DFT results

Compound; Method; Remark; Result
Na0.5K0.5TaO3/CaTi0.25Hf0.75O3 heterostructure, pseudomorphic on CaTi0.25Hf0.75O3(001); a dielectric-dependent hybrid+SOC; this method failed a lab check: barrier for electrons; conduction band discontinuity ΔE_c (positive if higher in CaTi0.25Hf0.75O3) 1.010 eV
PdZn/β-Ga2O3(100); r²SCAN; -; interfacial energy per unit area (γ_int) 1.44 J m⁻²
c-BN(110) covered by titanium trialuminide (112); r2SCAN+rVV10; -; "shortest interatomic distance across the interface 1.95 angstrom; interfacial dipole shift -0.77 eV"
vanadium dihydride (110)/molybdenum trioxide (100) contact; r2SCAN+rVV10 with HSE06 band edges; this method failed a lab check: a barrier's change between two metals on one substrate; "Schottky barrier to the conduction band 0.23 eV; Schottky barrier to the valence band 2.98 eV"
gold(III) oxide (010) covered by rhombohedral germanium telluride (11-20); r2SCAN+rVV10; -; "W_sep 1.99 J m⁻²; shortest interatomic distance across the interface 1.89 angstrom; interfacial dipole shift -1.29 eV"
dimolybdenum nitride (001)/niobium iron antimonide (100) contact; r2SCAN+rVV10 with HSE06 band edges; this method failed a lab check: a barrier's change between two metals on one substrate; "Schottky barrier to the conduction band 0.53 eV; Schottky barrier to the valence band 0.72 eV"
Ta0.6Sc0.4O2.1/4H-SiC gate stack; r2SCAN with hybrid band edges; "a learned potential made the glass; this method failed a lab check: barrier for electrons"; conduction-band offset ΔE_c (barrier for electrons) 0.617 eV
copper dialuminide (211)/cadmium diphosphide (100) contact; r2SCAN+rVV10 with HSE06 band edges; this method failed a lab check: a barrier's change between two metals on one substrate; "Schottky barrier to the conduction band 1.04 eV; Schottky barrier to the valence band 1.08 eV"
tin/beryllium telluride (001); r²SCAN; -; interfacial energy per unit area (γ_int) 0.48 J m⁻²
In3W on amorphous Al2O3; r2SCAN with HSE06 band edges; "a learned potential made the glass; doubtful"; Schottky barrier to the valence band 4.328 eV
V(110) on TiSi-ended Ti5Si3(10−11) (Mn5Si3 structure); r2SCAN+rVV10; -; "W_sep 3.92 J m⁻²; metal–substrate work of adhesion W_a (not exceeding 2σ_metal) 3.92 J m⁻²; contact angle θ 70 degrees; equilibrium interface separation d_eq 1.51 angstrom"
ruthenium dioxide (100) covered by titanium dioxide (101) [I4_1/amd]; r2SCAN+rVV10; this method missed its lab check; "bulk-crystal DC dielectric constant of the film material in the thickness direction 54.2; electronic contribution to the film material's bulk dielectric constant along the normal 6.12"